Computed values

r2SCAN meta-GGA predicts that tetragonal TiSnS₄ (I4̄) has a me* of 0.68 m_0.
GLLB-SC predicts that monoclinic HfZr₂TiO₈ (P2) (applied [010]–[001] shear of +1.5%) has a me* of 1.25 m_0.
r2SCAN meta-GGA predicts that CsCl-type CsAu (at a pressure of 2 GPa) has a me* of 0.23 m_0.
GGA-PBEsol gives rhombohedral BaAl₂SnO₆ (R32) (at a pressure of 2.5 GPa) (remark: doubtful: the gap is so narrow that the bands may be inverted) a me* of 0.19 m_0.
r2SCAN meta-GGA predicts that rhombohedral PbBi₂ZrO₆ (R32) (at a pressure of 6 GPa) has a me* of 2.54 m_0.
GGA-PBE gives GeSi4C5 (R3m) a me* of 0.30 m_0.
DFT-LDA predicts that tetragonal Na₃CuO₃ (P4₂/mnm) (remark: doubtful) has a me* of 2.23 m_0.
r2SCAN meta-GGA gives B1 KF a me* of 0.55 m_0.